Simulation summary

inverse spinel zinc orthostannate in P4_122, Ga_Sn, chemical potentials referenced to the elemental phases
functional: r2SCAN with HSE06 band edges
remark: not checked against measurements
formation energy with the Fermi level at midgap: 0.87 eV
thermodynamically stable charge state at EF = E_VBM + Eg/2: -1 e

amorphous In-Ga-Zn oxide (In:Ga:Zn = 2:1:3), O atom (neighbours Zn at 1.91 Å (which has 4 O), Ga at 1.91 Å (4 O), Zn at 1.96 Å (4 O), In at 2.26 Å (6 O); 2.78 Å from the defect) at an O vacancy (charge 0; the missing O was bonded to 2 In and 1 Zn; nearest metals In at 2.0 Å, Zn at 2.3 Å, In at 2.6 Å, Zn at 2.6 Å and In at 3.0 Å), 1 eV broadening, energy scale calibrated to ZnO's measured peak
functional: r2SCAN with half a core hole
remark: not checked against measurements; a learned potential made the glass; it may ionize in a larger cell
X-ray absorption cross-section σ at O K-edge peak 1 of 4: 0.91 Mb
O K-edge absorption cross section at the 2nd of 4 peaks: 1.18 Mb
O K-edge XANES peak cross-section (peak 3 of 4): 1.06 Mb
maximum cross-section of the 4th of 4 peaks in the O K-edge absorption spectrum: 0.50 Mb

SiH2Cl2 on Si-terminated Mo3Si(110) with 7.4 Br atoms per nm² preadsorbed, surface cell area 1.35 nm²
functional: rev-vdW-DF2
remark: this method missed its lab check on clean surfaces
adsorption energy E_ads (negative = bound): -0.30 eV

Ge (germanium), (N_Ge–C_Ge) defect complex, spin magnetic moments of 1 and 0 μB in charge states -2 and -3, respectively
functional: DD-r2SCAN
remark: it has rearranged away from the named sites; one charge is never the lowest (negative U); depends on the cell's size; such values missed their lab check
ΔE_rel at q = -2, initial geometry q = -3: 0.08 eV
SHR in charge state -2, from the geometry of charge state -3: 7.2
effective harmonic phonon energy of the q = -2 potential energy curve in the -2/-3 configuration coordinate diagram: 11 meV
ΔE_rel at q = -3, initial geometry q = -2: 0.10 eV
SHR in charge state -3, from the geometry of charge state -2: 8.9
effective harmonic phonon energy of the q = -3 potential energy curve in the -2/-3 configuration coordinate diagram: 12 meV